First-principles data

At the HSE06 on r2SCAN geometries level, an In atom (bonded to 4 O; to 5 O without the defect; 2.45 Å from the defect) at an O vacancy (charge +2; the missing O was bonded to 2 In and 1 Ga; nearest metals Ga at 2.1 Å, In at 2.4 Å, In at 2.8 Å, Ga at 3.5 Å and In at 3.8 Å) in amorphous InGaZnO<sub>4</sub> quenched at 270 K/ps (remark: such values missed their lab check, which had only other elements; a learned potential made the glass; includes a lasting rearrangement of the glass; the sign means little, as η is near 1) shows a quadrupole coupling C_Q of ¹¹⁵In of 463 MHz.